Calculated properties

| formula | symmetry | case | method | remark | ionization energy [eV] |
|---|---|---|---|---|---|
| Mg2CdS3 | Fdd2 | (010) face, film 12.1 angstroms in thickness | HLE17 | - | 7.60 |
| ordered Rb0.5Li0.5Cl | P4/nmm | (100) face, film 4.7 angstroms in thickness | r²SCAN | - | 6.88 |
| GaAlS3 | Cmc21 | sheet, 1 layer | r²SCAN | - | 7.06 |
| Pt3TeS4Se | - | nanosheet | DFT-LDA | doubtful | 5.72 |